Computed values

Ni₂Ge₃O₈ [C2/m, No. 12], temperature: 300; HSE06 (remark: without scattering by spins); lattice thermal conductivity in its best direction at 300 K by the Boltzmann equation in HSE06: 21.53 W/(m K); mean lattice thermal conductivity with one isotope of each element at 300 K by the Boltzmann equation in HSE06: 17.52 W/(m K); lattice thermal conductivity along a at 300 K by the Boltzmann equation in HSE06: 12.69 W/(m K); lattice thermal conductivity along b at 300 K by the Boltzmann equation in HSE06: 17.34 W/(m K); lattice thermal conductivity along c at 300 K by the Boltzmann equation in HSE06: 21.30 W/(m K)
orthorhombic ZnSnN₂ [Pna2₁, No. 33]; HSE06; lattice thermal conductivity in its best direction at 300 K by the Boltzmann equation in HSE06: 47.66 W/(m K)
BaCuScS₃ [Cmcm, No. 63]; HSE06; lattice thermal conductivity in its best direction at 300 K by the Boltzmann equation in HSE06: 4.08 W/(m K)
YInO3 [R-3]; HSE06; lattice thermal conductivity in its best direction at 300 K by the Boltzmann equation in HSE06: 11.07 W/(m K)
Ga₃AlP₄ [P4̄3m, No. 215], temperature: 300; HSE06; lattice thermal conductivity in its best direction at 300 K by the Boltzmann equation in HSE06: 62.93 W/(m K); mean lattice thermal conductivity with one isotope of each element at 300 K by the Boltzmann equation in HSE06: 65.19 W/(m K); share of the heat-carrying phonons' scattering that is by four-phonon collisions at 300 K by the Boltzmann equation in HSE06: 8.8 %; free path beyond which half of the heat is carried at 300 K by the Boltzmann equation in HSE06: 883.4 nm; lattice thermal conductivity along a at 300 K by the Boltzmann equation in HSE06: 62.93 W/(m K); lattice thermal conductivity along b at 300 K by the Boltzmann equation in HSE06: 62.93 W/(m K)
ZnGaPS [R3m, No. 160]; HSE06; lattice thermal conductivity in its best direction at 300 K by the Boltzmann equation in HSE06: 33.54 W/(m K)
LuInO3 [Ibca], temperature: 300; HSE06; lattice thermal conductivity in its best direction at 300 K by the Boltzmann equation in HSE06: 10.10 W/(m K); mean lattice thermal conductivity with one isotope of each element at 300 K by the Boltzmann equation in HSE06: 9.50 W/(m K); share of the heat-carrying phonons' scattering that is by four-phonon collisions at 300 K by the Boltzmann equation in HSE06: 2.9 %; free path beyond which half of the heat is carried at 300 K by the Boltzmann equation in HSE06: 110.7 nm; lattice thermal conductivity along a at 300 K by the Boltzmann equation in HSE06: 10.10 W/(m K); lattice thermal conductivity along b at 300 K by the Boltzmann equation in HSE06: 9.55 W/(m K)
MgZn3Te4 [I-42m]; HSE06; lattice thermal conductivity in its best direction at 300 K by the Boltzmann equation in HSE06: 12.80 W/(m K)
Ag₂Al₂SeS₃ [C2, No. 5], temperature: 300; HSE06; lattice thermal conductivity in its best direction at 300 K by the Boltzmann equation in HSE06: 1.39 W/(m K); mean lattice thermal conductivity with one isotope of each element at 300 K by the Boltzmann equation in HSE06: 1.24 W/(m K); share of the heat-carrying phonons' scattering that is by four-phonon collisions at 300 K by the Boltzmann equation in HSE06: 24.2 %; free path beyond which half of the heat is carried at 300 K by the Boltzmann equation in HSE06: 32.2 nm; lattice thermal conductivity along a at 300 K by the Boltzmann equation in HSE06: 1.22 W/(m K); lattice thermal conductivity along b at 300 K by the Boltzmann equation in HSE06: 1.20 W/(m K)
BaWN₃ [P2₁/c, No. 14]; HSE06; lattice thermal conductivity in its best direction at 300 K by the Boltzmann equation in HSE06: 3.09 W/(m K)
CaFe2O4-type SrIn₂O₄; HSE06; lattice thermal conductivity in its best direction at 300 K by the Boltzmann equation in HSE06: 9.56 W/(m K)
Ag₂GaAlSe₂S₂ [C2, No. 5], temperature: 300; HSE06; lattice thermal conductivity in its best direction at 300 K by the Boltzmann equation in HSE06: 1.13 W/(m K); mean lattice thermal conductivity with one isotope of each element at 300 K by the Boltzmann equation in HSE06: 1.00 W/(m K); share of the heat-carrying phonons' scattering that is by four-phonon collisions at 300 K by the Boltzmann equation in HSE06: 26.0 %; free path beyond which half of the heat is carried at 300 K by the Boltzmann equation in HSE06: 25.2 nm; lattice thermal conductivity along a at 300 K by the Boltzmann equation in HSE06: 1.02 W/(m K); lattice thermal conductivity along b at 300 K by the Boltzmann equation in HSE06: 0.91 W/(m K)
NaTa₃O₈ [P2₁/c, No. 14], temperature: 300; HSE06; lattice thermal conductivity in its best direction at 300 K by the Boltzmann equation in HSE06: 4.67 W/(m K); mean lattice thermal conductivity with one isotope of each element at 300 K by the Boltzmann equation in HSE06: 3.38 W/(m K); share of the heat-carrying phonons' scattering that is by four-phonon collisions at 300 K by the Boltzmann equation in HSE06: 4.6 %; free path beyond which half of the heat is carried at 300 K by the Boltzmann equation in HSE06: 31.9 nm; lattice thermal conductivity along a at 300 K by the Boltzmann equation in HSE06: 2.94 W/(m K); lattice thermal conductivity along b at 300 K by the Boltzmann equation in HSE06: 4.67 W/(m K)
Mg₃Ga₂S₆ [R3, No. 146], temperature: 300; HSE06; lattice thermal conductivity in its best direction at 300 K by the Boltzmann equation in HSE06: 6.35 W/(m K); mean lattice thermal conductivity with one isotope of each element at 300 K by the Boltzmann equation in HSE06: 6.35 W/(m K); share of the heat-carrying phonons' scattering that is by four-phonon collisions at 300 K by the Boltzmann equation in HSE06: 8.0 %; free path beyond which half of the heat is carried at 300 K by the Boltzmann equation in HSE06: 102.3 nm; lattice thermal conductivity along a at 300 K by the Boltzmann equation in HSE06: 6.35 W/(m K); lattice thermal conductivity along b at 300 K by the Boltzmann equation in HSE06: 6.35 W/(m K)
Ba₂Hf₇O₁₆ [R3̄, No. 148]; HSE06; lattice thermal conductivity in its best direction at 300 K by the Boltzmann equation in HSE06: 5.97 W/(m K)
ZnWO₄ [P2/c, No. 13]; HSE06; lattice thermal conductivity in its best direction at 300 K by the Boltzmann equation in HSE06: 5.54 W/(m K)
ZnIn2SnO6 [R3]; HSE06; lattice thermal conductivity in its best direction at 300 K by the Boltzmann equation in HSE06: 6.42 W/(m K)
CsCuZrS₃ [Cmcm, No. 63]; HSE06; lattice thermal conductivity in its best direction at 300 K by the Boltzmann equation in HSE06: 3.47 W/(m K)
CuV₂O₆ [P1̄, No. 2], temperature: 300; HSE06 (remark: without scattering by spins); lattice thermal conductivity in its best direction at 300 K by the Boltzmann equation in HSE06: 6.51 W/(m K); mean lattice thermal conductivity with one isotope of each element at 300 K by the Boltzmann equation in HSE06: 4.48 W/(m K); lattice thermal conductivity along a at 300 K by the Boltzmann equation in HSE06: 6.12 W/(m K); lattice thermal conductivity along b at 300 K by the Boltzmann equation in HSE06: 4.30 W/(m K); lattice thermal conductivity along c at 300 K by the Boltzmann equation in HSE06: 3.85 W/(m K)
AlAsO₃ [Pnma, No. 62], temperature: 300; HSE06; lattice thermal conductivity in its best direction at 300 K by the Boltzmann equation in HSE06: 5.36 W/(m K); mean lattice thermal conductivity with one isotope of each element at 300 K by the Boltzmann equation in HSE06: 5.00 W/(m K); share of the heat-carrying phonons' scattering that is by four-phonon collisions at 300 K by the Boltzmann equation in HSE06: 6.0 %; free path beyond which half of the heat is carried at 300 K by the Boltzmann equation in HSE06: 24.1 nm; lattice thermal conductivity along a at 300 K by the Boltzmann equation in HSE06: 5.11 W/(m K); lattice thermal conductivity along b at 300 K by the Boltzmann equation in HSE06: 5.36 W/(m K)
chalcopyrite CuAlS2 [I-42d], temperature: 300; HSE06; lattice thermal conductivity in its best direction at 300 K by the Boltzmann equation in HSE06: 6.00 W/(m K); mean lattice thermal conductivity with one isotope of each element at 300 K by the Boltzmann equation in HSE06: 5.99 W/(m K); share of the heat-carrying phonons' scattering that is by four-phonon collisions at 300 K by the Boltzmann equation in HSE06: 16.0 %; free path beyond which half of the heat is carried at 300 K by the Boltzmann equation in HSE06: 197.4 nm; lattice thermal conductivity along a at 300 K by the Boltzmann equation in HSE06: 5.95 W/(m K); lattice thermal conductivity along b at 300 K by the Boltzmann equation in HSE06: 5.95 W/(m K)
Sr₂OTe [P4/nmm, No. 129], temperature: 300; HSE06; lattice thermal conductivity in its best direction at 300 K by the Boltzmann equation in HSE06: 3.93 W/(m K); mean lattice thermal conductivity with one isotope of each element at 300 K by the Boltzmann equation in HSE06: 3.57 W/(m K); share of the heat-carrying phonons' scattering that is by four-phonon collisions at 300 K by the Boltzmann equation in HSE06: 15.4 %; free path beyond which half of the heat is carried at 300 K by the Boltzmann equation in HSE06: 12.8 nm; lattice thermal conductivity along a at 300 K by the Boltzmann equation in HSE06: 3.93 W/(m K); lattice thermal conductivity along b at 300 K by the Boltzmann equation in HSE06: 3.93 W/(m K)
InAl(BO₃)₂ [R3̄, No. 148]; HSE06; lattice thermal conductivity in its best direction at 300 K by the Boltzmann equation in HSE06: 18.69 W/(m K)
GeMo₂O₈ [P2/c, No. 13]; HSE06; lattice thermal conductivity in its best direction at 300 K by the Boltzmann equation in HSE06: 7.81 W/(m K)